Calculated properties

[MACE-MPA-0 (machine-learned potential)] LiIr2 in No. 227: bulk elastic modulus = 127 GPa
[DFT (PBEsol)] YSc4InN6 in Pm: bulk elastic modulus = 196 GPa
[HSE06 hybrid DFT] La2Ni2AlSi in P4mm: bulk elastic modulus = 55 GPa
[PET-OMat-S (machine-learned potential)] Cu2ThSb2 in No. 164: bulk elastic modulus = 77 GPa